Formula  Space group  Functional  E(VB) − E(VB−1) [eV]
monoclinic NaCO2Br  C2/m  r2SCAN meta-GGA  0.00
Hf2Ir2BiSb  Pm  r2SCAN meta-GGA  0.00
monoclinic lithium calcium cerium sulfide (Li2CaCeS4)  P2/m  r2SCAN meta-GGA  0.15
Rh3InSnS2  R-3m  r2SCAN meta-GGA  0.00
Sr2IrNbO6  C2/m  r2SCAN meta-GGA  0.01
orthorhombic cadmium uranium osmium oxide (Cd2UOsO8)  Cmmm  r2SCAN meta-GGA  1.72
TiRuF6  R-3  r²SCAN+U  0.00
tetragonal cesium calcium fluoride (Cs2CaF4)  I4/mmm  r2SCAN meta-GGA  0.00
monoclinic C6H11NO3  P21  r²SCAN+rVV10  0.00
Tl2Pb3Br8  C2/m  r²SCAN+rVV10  0.33
monoclinic Sr6As3N  P21/c  r²SCAN+rVV10  0.00
triclinic calcium aluminum boride (CaAl2B28)  P1  r2SCAN meta-GGA  0.08
trigonal SrAg2(CO3)2  P-3  r²SCAN+rVV10  0.00
monoclinic lithium cerium silver selenide (Li3Ce2AgSe6)  C2/m  r2SCAN meta-GGA  0.08
trigonal Ta3TeBr4Cl3  P3m1  r²SCAN+rVV10  0.01
triclinic C9H18N2O3S  P-1  r²SCAN+rVV10  0.00
triclinic C13H15N3O2S  P-1  r²SCAN+rVV10  0.01
triclinic C20H22F4I2N4O2  P-1  r²SCAN+rVV10  0.06
Bi3BS6  Cmc21  r2SCAN meta-GGA  0.00
monoclinic CaLaO2I  P21/m  r²SCAN+rVV10  0.00
tetragonal Sr4Se3S  P4/mmm  r²SCAN+rVV10  0.00
monoclinic strontium carbonate (SrCO3)  P21/m  r2SCAN meta-GGA  0.38
Ta2Pd3S8  Pbam  r2SCAN meta-GGA  0.00
monoclinic barium hafnium oxide (BaHf2O5)  C2/m  r2SCAN meta-GGA  0.30
triclinic C15H10BrClO  P-1  r²SCAN+rVV10  0.11
monoclinic strontium palladium hafnium oxide (Sr2PdHfO6)  P21/c  r2SCAN meta-GGA  0.00
monoclinic Cs2Ba3Cu2Sb2S10  C2/m  r²SCAN+rVV10  0.16
tetragonal Ba5BiSbO2  P4/mmm  r²SCAN+rVV10  0.00
monoclinic NaLiP2O6  C2/c  r2SCAN meta-GGA  0.00
tetragonal lithium silver indium sulfide (LiAgIn2S4)  I-4  r2SCAN meta-GGA  0.00
CsUTaS6  P312  r²SCAN+rVV10  0.35
C13H12AlCl3N2  P-1  r²SCAN+rVV10  0.03